Calculated properties

With rev-vdW-DF2, we obtain for the reaction Ru(C2H5)Cp(CO)2* + O* → Ru(C2H4)Cp(CO)2* + OH* on Ru(10-15) precovered with 5.9 O per nm² (1.69 nm² cell) (remark: the layer rearranges into a higher form than its reference, and a lower one may exist; the search may have missed a lower arrangement of the layer) a C-H distance in the transition state (breaking bond) of 1.39 Å, a H-O distance in the transition state (forming bond) of 1.25 Å, a magnitude of the transition state's imaginary frequency (rigid slab) of 1627 cm-1, a net Bader charge on the adsorbate in the transition state of -1.51 e and a zero-point correction to the forward barrier of -0.23 eV.
With rev-vdW-DF2, we obtain for the reaction Mo(N(CH3)2)* → Mo(CH3NCH2)* + H* on Mo(110) a C-H distance in the transition state (breaking bond) of 1.50 Å, a magnitude of the transition state's imaginary frequency (rigid slab) of 961 cm-1, a net Bader charge on the adsorbate in the transition state of -0.56 e and a zero-point correction to the forward barrier of -0.17 eV.